DFT results

We ran PBEsol on O_N in AcN [P63mc] (1/24 substitution) and found that its energy of substitution is -3.5 eV.